Crystal; Case; Method; Remark; Result
amorphous HfO2 with 6.7×10¹⁴ OH/cm²; reaction SiMe2(nOct)(NMe2) → SiMe2(nOct)* + NMe2* (SiMe2(nOct)(NMe2) = (dimethylamino)dimethyl(octyl)silane), 2.39 nm² periodic slab model; rev-vdW-DF2//r2SCAN+rVV10; "r2SCAN+rVV10 missed its lab check on barriers; includes a rearrangement of the surface; one patch of a glass that a learned potential made"; activation barrier (from the adsorbed state) 1.54 eV
bare TiN(100); "Mo(CO)6 adsorbed on a full inhibitor layer of acetylacetone (enol) (bound by Hacac → C5H7O2* + ½ H2; 3.4 per nm²), less one molecule per cell,, 1.78 nm² cell, gas at 10 Pa"; transition-state theory on r2SCAN+rVV10; "not checked against measurements; with estimated vibrations"; log10 of the equilibrium fractional coverage by the intact molecule, ignoring reactions (250 °C) -9.3